First-principles data

Q: What does r2SCAN+rVV10 give for triclinic As2Cs2Te5 (P-1, No. 2)?
A: The abs(C_Q) for As is 79.6 MHz and the highest nuclear quadrupole resonance frequency of arsenic is 43.3 MHz.